DFT results

| Compound | Case | Functional | Remark | Result |
|---|---|---|---|---|
| one As dopant at a first-layer Ir lattice site of the Ir(111) slab | relaxed As position: off-site | rev-vdW-DF2 | this method missed its lab check on pure metals | substitutional impurity formation energy (μ_As set by gaseous AsH3 minus 3/2 H2, μ_Ir by bulk solid Ir) -1.08 eV; seg. energy (ref. like site at depth 4.4 Å, negative favors this site) -1.83 eV |
| P in place of one W atom 5.1 Å below the Si-terminated tetragonal WSi2(112) surface | - | r2SCAN+rVV10 on rescaled rev-vdW-DF2 geometries | the same calculation in rev-vdW-DF2 missed its lab check on pure metals | substitutional impurity formation energy (μ_P set by gaseous PH3 minus 3/2 H2, μ_W by bulk solid W) 4.41 eV |
| Si-terminated (112) slab of tetragonal MoSi2 with Mo substituted at one Si site 0.5 Å below the surface | - | BEEF-vdW on rescaled rev-vdW-DF2 geometries | the same calculation in rev-vdW-DF2 missed its lab check on pure metals; metastable, as a structure with a displaced host atom lies lower | energy to replace one silicon atom with molybdenum using the elemental solids as reservoirs 1.68 eV; seg. energy (ref. like site at depth 4.4 Å, negative favors this site) -0.57 eV |
| substitutional C impurity at a lattice site 1.9 Å beneath the (100) surface of Pd | relaxed C position: off-site | rev-vdW-DF2 | this method missed its lab check on pure metals; metastable, as a structure with a displaced host atom lies lower | substitutional incorporation energy (C supplied by gaseous CH4 minus 2 H2, displaced Pd going to crystalline Pd) 2.04 eV; seg. energy (ref. like site at depth 3.9 Å, negative favors this site) -0.44 eV |
| Ag in place of one Co atom in the top plane of the ferromagnetic Co(0001) surface | - | BEEF-vdW on rescaled rev-vdW-DF2 geometries | the same calculation in rev-vdW-DF2 missed its lab check on pure metals | ΔE for host + Ag(s) → host with Ag replacing one Co + Co(s, ferromagnetic) 0.41 eV; seg. energy (ref. like site at depth 4.0 Å, negative favors this site) -1.29 eV |
| one aluminum atom incorporated on the cobalt sublattice of CoSi2 at 0.7 Å below the silicon-terminated (111) face | relaxed Al position: off-site | r2SCAN+rVV10 on rescaled rev-vdW-DF2 geometries | the same calculation in rev-vdW-DF2 missed its lab check on pure metals; the thin clean slab is slightly more stable with its upper planes slid | ΔE for host + Al(s) → host with Al replacing one Co + Co(s, ferromagnetic) 0.97 eV; seg. energy (ref. like site at depth 3.8 Å, negative favors this site) -1.37 eV |
| Sb substituting for one Ti atom at a depth of 4.7 Å in Si-terminated C54 TiSi2(111) | lattice parameters a < b < c | rev-vdW-DF2 | this method missed its lab check on pure metals; the clean surface is partly reconstructed | substitutional impurity formation energy (μ_Sb set by gaseous SbH3 minus 3/2 H2, μ_Ti by bulk solid Ti) 3.53 eV |
| As in place of one Ni atom 4.0 Å below the Ni/Si-terminated NiSi(111) surface | axes b < a < c | BEEF-vdW on rescaled rev-vdW-DF2 geometries | the same calculation in rev-vdW-DF2 missed its lab check on pure metals; metastable, as a structure with a displaced host atom lies over 1 eV lower | As_Ni defect formation energy with chemical potentials from gas-phase AsH3 minus 3/2 H2 for As and the ferromagnetic elemental solid for Ni 2.53 eV |
| Ti in place of one Ru atom in the top plane of the stepped Ru(10-15) surface | - | BEEF-vdW on rescaled rev-vdW-DF2 geometries | the same calculation in rev-vdW-DF2 missed its lab check on pure metals | energy to replace one ruthenium atom with titanium using the elemental solids as reservoirs -1.50 eV; seg. energy (ref. like site at depth 3.9 Å, negative favors this site) -0.29 eV |
| O in place of one Ir atom 0.3 Å below the Al/Ir-terminated IrAl(110) surface | O relaxes off the site | BEEF-vdW on rescaled rev-vdW-DF2 geometries | the same calculation in rev-vdW-DF2 missed its lab check on pure metals; metastable, as the impurity lies lower away from the site | energy to replace one iridium atom with oxygen, using gaseous H2O minus H2 as the source and solid iridium as the sink 1.44 eV; seg. energy (ref. like site at depth 4.4 Å, negative favors this site) -1.13 eV |
| nitrogen substituted for one silicon atom 2.6 Å beneath the silicon-terminated (011) surface of RhSi with the MnP-type structure | lattice parameters b < a < c, N moves off the lattice site on relaxation | rev-vdW-DF2 | this method missed its lab check on pure metals; a whole plane shifted sideways, so it may depend on the slab's size | substitutional impurity formation energy (μ_N set by gaseous NH3 minus 3/2 H2, μ_Si by bulk solid Si) 4.40 eV; seg. energy (ref. like site at depth 4.2 Å, negative favors this site) -0.24 eV |
| Cu-for-Ta substitution in amorphous Ta75Si25 | averaged over sites | DFT-r2SCAN | not checked against measurements; a learned potential made the glass | substitution energy relative to bulk Cu and bulk Ta 0.47 eV |
| one Ti atom filling a single Al vacancy 2.1 Å beneath the Al/Ru-terminated (110) facet of RuAl | - | BEEF-vdW on rescaled rev-vdW-DF2 geometries | the same calculation in rev-vdW-DF2 missed its lab check on pure metals | energy to replace one aluminum atom with titanium using the elemental solids as reservoirs -0.58 eV; seg. energy (ref. like site at depth 4.2 Å, negative favors this site) -0.04 eV |
| Ni-terminated δ-Ni2Si(100) with In substituted for one first-layer Ni atom | lattice parameters b < a < c, In moves off the lattice site on relaxation | r2SCAN+rVV10 on rescaled rev-vdW-DF2 geometries | the same calculation in rev-vdW-DF2 missed its lab check on pure metals; the clean slab may be magnetic | In_Ni defect formation energy with chemical potentials from gas-phase InH3 minus 3/2 H2 for In and the ferromagnetic elemental solid for Ni -2.38 eV |
| Cu_Co defect 4.1 Å beneath the Al/Co-terminated (110) surface of CoAl | - | r2SCAN+rVV10 on rescaled rev-vdW-DF2 geometries | the same calculation in rev-vdW-DF2 missed its lab check on pure metals; the slab may have a lower magnetic state | ΔE for host + Cu(s) → host with Cu replacing one Co + Co(s, ferromagnetic) 0.96 eV |
| Cu_Si defect 3.0 Å beneath the Co/Si-terminated (100) surface of CoSi | - | RPBE on rescaled rev-vdW-DF2 geometries | the same calculation in rev-vdW-DF2 missed its lab check on pure metals; the clean slab may be magnetic | energy to replace one silicon atom with copper using the elemental solids as reservoirs 1.64 eV |
| substitutional P impurity at a lattice site 2.1 Å beneath the (111) surface of Cu | - | rev-vdW-DF2 | this method missed its lab check on pure metals | substitutional impurity formation energy (μ_P set by gaseous PH3 minus 3/2 H2, μ_Cu by bulk solid Cu) -0.16 eV; seg. energy (ref. like site at depth 4.1 Å, negative favors this site) 0.01 eV |
| one Ga dopant at a first-layer Mo lattice site of the Mo(100) slab | - | RPBE on rescaled rev-vdW-DF2 geometries | the same calculation in rev-vdW-DF2 missed its lab check on pure metals | substitutional impurity formation energy (μ_Ga set by gaseous GaH3 minus 3/2 H2, μ_Mo by bulk solid Mo) -2.75 eV |
| single Si_Rh defect on a site 0.7 Å under the stepped (211) surface of Rh | - | rev-vdW-DF2 | this method missed its lab check on pure metals | energy to replace one rhodium atom with silicon using the elemental solids as reservoirs -2.08 eV; seg. energy (ref. like site at depth 4.5 Å, negative favors this site) -0.97 eV |
| Sb in place of one Si atom 4.2 Å below the Si-terminated TaSi2(10-12) surface | - | r2SCAN+rVV10 on rescaled rev-vdW-DF2 geometries | the same calculation in rev-vdW-DF2 missed its lab check on pure metals | substitutional impurity formation energy (μ_Sb set by gaseous SbH3 minus 3/2 H2, μ_Si by bulk solid Si) 0.36 eV |
| substitutional Ga impurity at a lattice site 4.4 Å beneath the (110) surface of W | - | BEEF-vdW on rescaled rev-vdW-DF2 geometries | the same calculation in rev-vdW-DF2 missed its lab check on pure metals | substitutional impurity formation energy (μ_Ga set by gaseous GaH3 minus 3/2 H2, μ_W by bulk solid W) -0.55 eV |
| one Br atom filling a single Al vacancy 4.3 Å beneath the Al/Rh-terminated (110) facet of RhAl | - | r2SCAN+rVV10 on rescaled rev-vdW-DF2 geometries | the same calculation in rev-vdW-DF2 missed its lab check on pure metals | substitution energy of Br for Al (Br referenced to gas-phase HBr minus ½ H2, Al to solid Al) 6.75 eV |
| single Ru_Si defect 1.4 Å beneath the Si-terminated NiSi2(111) surface | - | rev-vdW-DF2 | this method missed its lab check on pure metals | energy to replace one silicon atom with ruthenium using the elemental solids as reservoirs 0.65 eV; seg. energy (ref. like site at depth 4.6 Å, negative favors this site) 0.43 eV |
| Cu in place of one Nb atom 1.2 Å below the Si-terminated NbSi2(10-12) surface | - | r2SCAN+rVV10 on rescaled rev-vdW-DF2 geometries | the same calculation in rev-vdW-DF2 missed its lab check on pure metals | energy to replace one niobium atom with copper using the elemental solids as reservoirs 1.95 eV; seg. energy (ref. like site at depth 4.1 Å, negative favors this site) -1.69 eV |